Computed values

When Ca2ZnGa3 (space group Fmmm) is calculated with DFT (r2SCAN), the unscreened plasma energy of free electrons is 4.35 eV, the least unscreened plasma energy over polarisations is 3.56 eV, the lowest plasmon is 13.05 eV, the sunlight absorbed by an opaque piece is 37 %, the daylight through a 10 nm film is 22 % and the width of hyperbolic range is 0.34 eV.

When CoGaCr4S8 (space group F-43m) is calculated with DFT (r2SCAN), the bulk modulus is 95 GPa.